r2SCAN+rVV10 gives RbMgInAs2 (C2/m, no. 12) an EFG tensor eigenvalue Vzz for Rb of -3.91 ×10²¹ V/m², a rubidium electric field gradient (EFG) asymmetry parameter of 0.77, a Rb quadrupolar coupling magnitude of 12.6 MHz, a highest-frequency Rb NQR line of 6.90 MHz, an EFG tensor eigenvalue Vzz for Mg of 0.87 ×10²¹ V/m² and a magnesium electric field gradient (EFG) asymmetry parameter of 0.49.
r2SCAN predicts that ZrCo4Pt (F-43m, no. 216) has an EFG tensor eigenvalue Vzz for Zr of 0.00 ×10²¹ V/m², an EFG tensor eigenvalue Vzz for Co of -3.85 ×10²¹ V/m², a cobalt electric field gradient (EFG) asymmetry parameter of 0.00, a Co quadrupolar coupling magnitude of 39.1 MHz, a highest-frequency Co NQR line of 8.39 MHz and an EFG tensor eigenvalue Vzz for Pt of 0.00 ×10²¹ V/m².
r2SCAN predicts that FrLaNb2O7 (P4/mmm, no. 123) has an EFG tensor eigenvalue Vzz for Nb of -6.26 ×10²¹ V/m², a niobium electric field gradient (EFG) asymmetry parameter of 0.00, a Nb quadrupolar coupling magnitude of 48.5 MHz and a highest-frequency Nb NQR line of 8.08 MHz.
r2SCAN gives Sr3CaPd (C2/m, no. 12) an EFG tensor eigenvalue Vzz for Ca of -3.85 ×10²¹ V/m², a calcium electric field gradient (EFG) asymmetry parameter of 0.08, a Ca quadrupolar coupling magnitude of 3.80 MHz, a highest-frequency Ca NQR line of 0.813 MHz, an EFG tensor eigenvalue Vzz for Pd of -0.87 ×10²¹ V/m² and a palladium electric field gradient (EFG) asymmetry parameter of 0.59.
r2SCAN+rVV10 predicts that AuInI4 (I-4, no. 82) has an EFG tensor eigenvalue Vzz for In of 1.30 ×10²¹ V/m², an indium electric field gradient (EFG) asymmetry parameter of 0.00, an In quadrupolar coupling magnitude of 24.3 MHz, a highest-frequency In NQR line of 4.05 MHz, an EFG tensor eigenvalue Vzz for I of -48.7 ×10²¹ V/m² and an iodine electric field gradient (EFG) asymmetry parameter of 0.96.
r2SCAN+U gives Ac2CdMnO6 (C2/m, no. 12) an EFG tensor eigenvalue Vzz for Ac of 21.3 ×10²¹ V/m² and an actinium electric field gradient (EFG) asymmetry parameter of 1.
r2SCAN+U gives MgNiCo3O8 (R-3m, no. 166) an EFG tensor eigenvalue Vzz for Mg of -1.20 ×10²¹ V/m², a magnesium electric field gradient (EFG) asymmetry parameter of 0.00, a Mg quadrupolar coupling magnitude of 5.79 MHz, a highest-frequency Mg NQR line of 1.74 MHz, an EFG tensor eigenvalue Vzz for Ni of 0.61 ×10²¹ V/m² and a nickel electric field gradient (EFG) asymmetry parameter of 0.00.
r2SCAN+U gives CoMnP4O12 (C2/c, no. 15) an EFG tensor eigenvalue Vzz for Co of 8.74 ×10²¹ V/m², a cobalt electric field gradient (EFG) asymmetry parameter of 0.96, a Co quadrupolar coupling magnitude of 88.8 MHz, a highest-frequency Co NQR line of 17.1 MHz, an EFG tensor eigenvalue Vzz for Mn of 1.62 ×10²¹ V/m² and a manganese electric field gradient (EFG) asymmetry parameter of 0.70.
r2SCAN gives BaIr2Sn2 (P4/nmm, no. 129) an EFG tensor eigenvalue Vzz for Ba of 2.69 ×10²¹ V/m², a barium electric field gradient (EFG) asymmetry parameter of 0.00, a Ba quadrupolar coupling magnitude of 15.3 MHz and a highest-frequency Ba NQR line of 7.67 MHz.
r2SCAN predicts that ScHfNi4Ga2 (P-6m2, no. 187) has an EFG tensor eigenvalue Vzz for Sc of -2.62 ×10²¹ V/m², a scandium electric field gradient (EFG) asymmetry parameter of 0.00, a Sc quadrupolar coupling magnitude of 13.9 MHz, a highest-frequency Sc NQR line of 2.98 MHz, an EFG tensor eigenvalue Vzz for Hf of -12.0 ×10²¹ V/m² and a hafnium electric field gradient (EFG) asymmetry parameter of 0.00.
r2SCAN+rVV10 predicts that Sr2MgAg3Bi4 (P-4m2, no. 115) has an EFG tensor eigenvalue Vzz for Sr of 1.29 ×10²¹ V/m², a strontium electric field gradient (EFG) asymmetry parameter of 0.03, a Sr quadrupolar coupling magnitude of 9.52 MHz, a highest-frequency Sr NQR line of 1.59 MHz, an EFG tensor eigenvalue Vzz for Mg of -0.39 ×10²¹ V/m² and a magnesium electric field gradient (EFG) asymmetry parameter of 0.00.
r2SCAN predicts that La3AgAl3Ge2 (P-62m) has an EFG tensor eigenvalue Vzz for La of 5.66 ×10²¹ V/m², a lanthanum electric field gradient (EFG) asymmetry parameter of 0.03, a La quadrupolar coupling magnitude of 28.2 MHz, a highest-frequency La NQR line of 6.04 MHz, an EFG tensor eigenvalue Vzz for Ag of -3.51 ×10²¹ V/m² and a silver electric field gradient (EFG) asymmetry parameter of 0.00.
r2SCAN+U predicts that Ba2BiCoO6 (I4/mmm, no. 139) has an EFG tensor eigenvalue Vzz for Ba of -2.07 ×10²¹ V/m², a barium electric field gradient (EFG) asymmetry parameter of 0.18, a Ba quadrupolar coupling magnitude of 11.8 MHz, a highest-frequency Ba NQR line of 5.93 MHz, an EFG tensor eigenvalue Vzz for Bi of 27.6 ×10²¹ V/m² and a bismuth electric field gradient (EFG) asymmetry parameter of 0.07.
r2SCAN predicts that LiBa4Mo2N7 (P2/c) has an EFG tensor eigenvalue Vzz for Li of 0.27 ×10²¹ V/m², a lithium electric field gradient (EFG) asymmetry parameter of 0.34, a Li quadrupolar coupling magnitude of 0.265 MHz and a highest-frequency Li NQR line of 0.135 MHz.
r2SCAN+rVV10 gives NaAg2BiI6 (R3) an EFG tensor eigenvalue Vzz for Na of 0.054 ×10²¹ V/m², a sodium electric field gradient (EFG) asymmetry parameter of 0.00, a Na quadrupolar coupling magnitude of 0.136 MHz, a highest-frequency Na NQR line of 0.068 MHz, an EFG tensor eigenvalue Vzz for Bi of 3.28 ×10²¹ V/m² and a bismuth electric field gradient (EFG) asymmetry parameter of 0.00.
r2SCAN gives BaAg2In2 (C2/c, no. 15) an EFG tensor eigenvalue Vzz for In of -10.6 ×10²¹ V/m², an indium electric field gradient (EFG) asymmetry parameter of 0.52, an In quadrupolar coupling magnitude of 197 MHz and a highest-frequency In NQR line of 32.2 MHz.